| crystal | space group | case | method | remark | substitution energy E_sub [eV] |
|---|---|---|---|---|---|
| Mg3Ir2ZnSi2 | P3m1 | Mn substituting for Mg (next to 4 Ir, 4 Mg and 3 Si), 1 in 12 | rVV10 | doubtful: it includes the strain energy of another functional's geometry | 0.96 |
| Ru₂PtCuAl₂ | P4/mmm | palladium incorporated on the platinum sublattice, 1 in every 4 substituted | HSE06 | - | 0.15 |